DFT results

RPBE on r2SCAN geometries gives Ga on Cu's site in amorphous Cu50Zr50 (mean over sites) (remark: not checked against measurements; a learned potential made the glass; only 1 site gave a value; sites were chosen for an easy hop of the host's atom) a vacancy binding energy, Eb, with a neighbouring Cu vacancy (positive if attractive) of 0.03 eV.
RPBE on r2SCAN geometries gives substitutional lanthanum on an copper site in a-Cu50Ta50 (average over sites) (remark: not checked against measurements; a learned potential made the glass; some hops differ from the host atom's; only 2 sites gave a value; sites were chosen for an easy hop of the host's atom) a vacancy binding energy, Eb, with a neighbouring Cu vacancy (positive if attractive) of 1.00 eV.